Se–Cd pair (neutral atoms, isolated), different orbitals for different spins, lowest state found
functional: scalar-relativistic r²SCAN
net number of unpaired spins (1.6 Å apart): 0.00
net number of unpaired spins (1.8 Å apart): 0.00
net number of unpaired spins (2 Å apart): 0.00
net number of unpaired spins (2.2 Å apart): 0.00
net number of unpaired spins (2.4 Å apart): 0.00

Cd–Re pair (neutral atoms, isolated), different orbitals for different spins, lowest state found
functional: scalar-relativistic ωB97M-V
remark: unlike r2SCAN's
net number of unpaired spins (0.7 Å apart): 1

Se–Rb pair (neutral atoms, isolated), different orbitals for different spins, lowest state found
functional: scalar-relativistic CCSD(T)
remark: unlike r2SCAN's
net number of unpaired spins (0.4 Å apart): 1

Cd–I pair (neutral atoms, isolated), different orbitals for different spins, lowest state found
functional: scalar-relativistic r²SCAN
net number of unpaired spins (1.4 Å apart): 1
net number of unpaired spins (1.5 Å apart): 1
net number of unpaired spins (1.6 Å apart): 1
net number of unpaired spins (1.8 Å apart): 1
net number of unpaired spins (2 Å apart): 1
net number of unpaired spins (2.2 Å apart): 1

Ca–In pair (neutral atoms, isolated), different orbitals for different spins, lowest state found
functional: scalar-relativistic MP2
remark: unlike r2SCAN's
net number of unpaired spins (0.5 Å apart): 1
net number of unpaired spins (1 Å apart): 1
net number of unpaired spins (1.1 Å apart): 1
net number of unpaired spins (1.2 Å apart): 1
net number of unpaired spins (1.4 Å apart): 3

an isolated pair of neutral B and P atoms, lowest electronic state found, spin-unrestricted
functional: scalar-relativistic r²SCAN
net number of unpaired spins (0.07 Å apart): 2
net number of unpaired spins (0.1 Å apart): 2
net number of unpaired spins (0.125 Å apart): 2
net number of unpaired spins (0.2 Å apart): 0.00
net number of unpaired spins (0.25 Å apart): 0.00
net number of unpaired spins (0.3 Å apart): 0.00

Pt–Pb pair (neutral atoms, isolated), different orbitals for different spins, lowest state found
functional: scalar-relativistic r²SCAN
net number of unpaired spins (1.8 Å apart): 0.00
net number of unpaired spins (2 Å apart): 0.00
net number of unpaired spins (2.2 Å apart): 0.00

W–Pb pair (neutral atoms, isolated), different orbitals for different spins, lowest state found
functional: scalar-relativistic ωB97M-V
remark: unlike r2SCAN's
net number of unpaired spins (1.2 Å apart): 0.00

Ni–Zn pair (neutral atoms, isolated), different orbitals for different spins, lowest state found
functional: scalar-relativistic r²SCAN
net number of unpaired spins (1.5 Å apart): 0.00
net number of unpaired spins (1.6 Å apart): 0.00
net number of unpaired spins (1.8 Å apart): 2
net number of unpaired spins (2 Å apart): 2
net number of unpaired spins (2.2 Å apart): 2

Ge–Hg pair (neutral atoms, isolated), different orbitals for different spins, lowest state found
functional: scalar-relativistic r²SCAN
net number of unpaired spins (0.4 Å apart): 0.00
net number of unpaired spins (0.45 Å apart): 0.00
net number of unpaired spins (0.5 Å apart): 0.00
net number of unpaired spins (0.6 Å apart): 0.00
net number of unpaired spins (0.7 Å apart): 0.00
net number of unpaired spins (0.8 Å apart): 0.00

Xe–Cs pair (neutral atoms, isolated), different orbitals for different spins, lowest state found
functional: scalar-relativistic r²SCAN
net number of unpaired spins (0.8 Å apart): 5
net number of unpaired spins (1 Å apart): 3
net number of unpaired spins (1.1 Å apart): 3
net number of unpaired spins (1.2 Å apart): 1
net number of unpaired spins (1.3 Å apart): 3
net number of unpaired spins (1.4 Å apart): 3

I–Ir pair (neutral atoms, isolated), different orbitals for different spins, lowest state found
functional: scalar-relativistic MP2
remark: unlike r2SCAN's
net number of unpaired spins (1.2 Å apart): 0.00

Te–Pt pair (neutral atoms, isolated), different orbitals for different spins, lowest state found
functional: scalar-relativistic r²SCAN
net number of unpaired spins (1.5 Å apart): 2
net number of unpaired spins (1.6 Å apart): 2
net number of unpaired spins (1.8 Å apart): 2
net number of unpaired spins (2 Å apart): 2
net number of unpaired spins (2.2 Å apart): 2

Xe–Re pair (neutral atoms, isolated), different orbitals for different spins, lowest state found
functional: scalar-relativistic Hartree-Fock
remark: unlike r2SCAN's
net number of unpaired spins (0.6 Å apart): 3
net number of unpaired spins (1.2 Å apart): 1
net number of unpaired spins (1.8 Å apart): 5
net number of unpaired spins (2 Å apart): 5

Ge–Pt pair (neutral atoms, isolated), different orbitals for different spins, lowest state found
functional: scalar-relativistic r²SCAN
net number of unpaired spins (0.35 Å apart): 2
net number of unpaired spins (0.4 Å apart): 2
net number of unpaired spins (0.45 Å apart): 2
net number of unpaired spins (0.5 Å apart): 2
net number of unpaired spins (0.6 Å apart): 2
net number of unpaired spins (0.7 Å apart): 2

Sc–Au pair (neutral atoms, isolated), different orbitals for different spins, lowest state found
functional: scalar-relativistic ωB97M-V
remark: unlike r2SCAN's
net number of unpaired spins (0.3 Å apart): 0.00
net number of unpaired spins (1.8 Å apart): 0.00
net number of unpaired spins (2 Å apart): 0.00